DFT results

- Pt3In2 in P63/mmc, Sr substituting for In (site 1 of 3), 1 in 16: HSE06 (remark: doubtful) substitution energy 0.5 eV
- monoclinic B4 Nb3 in C2/m, monoclinic, Ta_Nb (7-fold site), 1 of 15 replaced: r2SCAN+SOC (remark: doubtful: it includes the strain energy of another functional's geometry) substitution energy 0.0 eV